compound  symmetry  functional  result
Ba3 N2 Sb2 Sr3  P6_3/mmc, no. 194  r2SCAN+rVV10  shear modulus 33 GPa; Young's modulus 78 GPa
Hf1 N4 Ti3  Pm-3m, no. 221  Ziman's formula (on r2SCAN's electron-phonon coupling, with PBEsol's spin-orbit correction)  rise of the phonon-limited resistivity with temperature at 300 K in r2SCAN, with any correction for spin-orbit coupling 0.410 % per K